Compound	Symmetry	Case	Theory	Remark	Formation energy [eV per atom]	measured
Hf4MoGa	P4/mcc	-	DFT-LDA	doubtful: it includes the strain energy of another functional's geometry	-0.16	-
AlCoNi2C	P4/mmm	-	HSE06 hybrid DFT	-	-0.20	-
Cu2ZnPbS4	No. 40	-	DFT (PBEsol)	-	-0.34	-
ZrNi2Cu	No. 139	-	RPA@r2SCAN	-	-0.31	-
TaW2Pb	No. 40	-	AM05	doubtful: it includes the strain energy of another functional's geometry	0.53	-
V3SnC	No. 63	-	PET-OMAD-S (machine-learned potential)	-	-0.35	-
Ni3Si	Fm-3m	-	DFT (PBEsol)	-	-0.44	Ni3Si (Pm-3m): formation enthalpy = -149 kJ/mol (298 K)
ZnIn3AsTe4	No. 1	P1 ordering, 44% unlike pairs	PET-OMat-S (machine-learned potential)	-	-0.35	-
TlNiGaF6	P312	-	HSE06 hybrid DFT	doubtful: it includes the strain energy of another functional's geometry	-2.51	-
WPBi	No. 139	-	rev-vdW-DF2	-	-0.04	-
Mg3LaHf2	No. 123	-	SevenNet-l3i5 (machine-learned potential)	-	0.15	-
Hf4Pt3Au	No. 6	-	SevenNet-0 (machine-learned potential)	-	-0.98	-
Au2InSeS2	No. 9	-	r2SCAN meta-GGA	-	-0.28	-
Ti5Al2C3	R-3m	-	AM05	doubtful: it includes the strain energy of another functional's geometry	-0.80	-
BiNbSe4	Pnna	-	SevenNet-l3i5 (machine-learned potential)	-	-0.41	-
CBr3F3Ge	No. 12	-	SOGGA11	doubtful: it includes the strain energy of another functional's geometry	-1.08	-
NbPt2	No. 71	-	DFT (PBEsol)	-	-0.74	-
CoPd2PtS6	No. 148	-	HSE06 hybrid DFT	-	-0.21	-
C6Cl2Sb2S4	No. 14	-	r2SCAN+D3(BJ)	-	0.11	-
Ag7In2	No. 164	-	r2SCAN meta-GGA	-	-0.03	-
Sr2LaTaO6	R-3	-	MS2	doubtful: it includes the strain energy of another functional's geometry	-3.12	-
Li2Ge2S3	C2/m	-	rVV10	doubtful: it includes the strain energy of another functional's geometry	-0.78	-
ZrTiPt2Si2	No. 115	-	vdW-DF-cx	doubtful: it includes the strain energy of another functional's geometry	-0.97	-
LuTaO4	Cmc21	-	r2SCAN meta-GGA	-	-3.45	-
FePt3Ni4	No. 71	-	MS-B86bl	doubtful: it includes the strain energy of another functional's geometry	-0.18	-
B2 TiPt	-	-	SevenNet-l3i5 (machine-learned potential)	-	-0.85	-
AgCo	No. 123	-	DFT-LDA	doubtful: it includes the strain energy of another functional's geometry	0.53	-
Nb3Co2PdSi3	No. 156	-	MS1	doubtful: it includes the strain energy of another functional's geometry	-0.23	-
Ag7Ni3	C2/m	-	HSE06 hybrid DFT	doubtful: it includes the strain energy of another functional's geometry	0.08	-
BiSbSe2Te	No. 156	-	HSE06+D3(BJ)	-	-0.30	-
MoMn2Al5	No. 139	-	optB86b-vdW	doubtful: it includes the strain energy of another functional's geometry	-0.23	-
Hg4ZnTe5	R-3m	-	OFR2	doubtful: it includes the strain energy of another functional's geometry	-0.08	-